strained cells' stresses (r²SCAN) gives As4BeCdSi2 in I-4, #82 (temperature: 600, bands: hse06, carriers: holes, doping: 19) an AMSET input longitudinal modulus of 136 GPa.
GGA-PBEsol gives B2LaRh3 in P6/mmm, #191 a 300 K nanowire resistivity for a square cross section 8 nm on a side of 16.7 micro-ohm cm.